First-principles data

formula, space group, case, method, remark, result, measured
2H-WTe2, P63/mmc, +0.75% biaxial strain in the (0001) plane, rev-vdW-DF2, doubtful, hole effective mass (harmonic mean over directions) 1.208 m0, -
wurtzite GaN, -, -2% biaxial strain in the (0001) plane, GGA-PBE, -, "hole effective mass (harmonic mean over directions) 0.427 m0; energy relative to the unstrained structure 12.28 meV per atom; average in-plane normal stress (+ tensile, − compressive) -8.665 GPa", "unstrained GaN (hexagonal, P63mc): hole mass 0.6 m_e (298 K)"